r²SCAN run on AgLa3S7Si (P6_3) finished: per-atom electron population of the occupied Ag(4d) states = 9.8, occupied Ag 4d band centre relative to the VBM = -3.58 eV, per-atom electron population of the occupied La(5d) states = 1.7, per-atom electron population of the occupied La(4f) states = 0.2, occupied La 4f band centre relative to the VBM = -1.32 eV, per-atom electron population of the occupied Si(3p) states = 2.2
r²SCAN run on MgTi5Pt6 (Immm) finished: per-atom electron population of the occupied Ti(3d) states = 2.9, occupied Ti 3d band center relative to the Fermi level = -2.29 eV, per-atom electron population of the occupied Pt(5d) states = 8.9, occupied Pt 5d band center relative to the Fermi level = -4.19 eV
r2SCAN+rVV10 run on Cs3O4Sb (Pnma) finished: per-atom electron population of the occupied O(2p) states = 5.1, occupied O 2p band centre relative to the VBM = -0.96 eV
r²SCAN run on Ni6Y12Zn (Im-3) finished: per-atom electron population of the occupied Y(4d) states = 2.1, occupied Y 4d band center relative to the Fermi level = -1.46 eV, per-atom electron population of the occupied Ni(3d) states = 8.9, occupied Ni 3d band center relative to the Fermi level = -2.02 eV, per-atom electron population of the occupied Zn(3d) states = 10, occupied Zn 3d band center relative to the Fermi level = -6.59 eV
r2SCAN+rVV10 run on C12H8Br2N2O2 (P2_1/c) finished: per-atom electron population of the occupied N(2p) states = 2.2, occupied N 2p band centre relative to the VBM = -7.27 eV, per-atom electron population of the occupied Br(4p) states = 5.0, occupied Br 4p band centre relative to the VBM = -2.94 eV
r²SCAN run on Ca2LaNi6Zn9 (P6/mmm) finished: per-atom electron population of the occupied La(5d) states = 2.9, occupied La 5d band center relative to the Fermi level = -3.12 eV, per-atom electron population of the occupied La(4f) states = 0.3, occupied La 4f band center relative to the Fermi level = -2.04 eV, per-atom electron population of the occupied Ni(3d) states = 9.0, occupied Ni 3d band center relative to the Fermi level = -1.92 eV
r2SCAN+U run on MnO4Rh (I4_1md) finished: per-atom electron population of the occupied Mn(3d) states = 4.8, occupied Mn 3d band center relative to the Fermi level = -4.94 eV, per-atom electron population of the occupied Rh(4d) states = 6.9, occupied Rh 4d band center relative to the Fermi level = -3.63 eV, per-atom electron population of the occupied O(2p) states = 4.9, occupied O 2p band center relative to the Fermi level = -4.20 eV
r²SCAN run on AgGaSn3 (C2/m) finished: per-atom electron population of the occupied Sn(5s) states = 1.6, occupied Sn 5s band center relative to the Fermi level = -6.85 eV, per-atom electron population of the occupied Sn(5p) states = 2.5, occupied Sn 5p band center relative to the Fermi level = -3.09 eV